Q: What does SG4 give for the (010) surface of Pb<sub>3</sub>SeTe<sub>2</sub> (Pmmn) (film 6.4 angstroms in thickness)?
A: The calculated minimum vertical band gap is 1.176 eV.

Q: What does HSE06 give for the (11-20) surface of Mg<sub>2</sub>HgZnS<sub>4</sub> (P3m1) (film 8.0 angstroms in thickness)?
A: The calculated minimum vertical band gap is 3.063 eV.

Task: estimate the PBEsol result for the (010) surface of sanguite (KCuCl3) (P21/c) (13.7 Å film) (remark: not the ground state; doubtful: the gap is so narrow that the bands may be crossed or inverted).
Answer: calculated minimum vertical band gap 0.080 eV

Task: estimate the r²SCAN result for the (100) surface of SrSeO3 (P21/m) (4.2 Å film).
Answer: calculated minimum vertical band gap 4.428 eV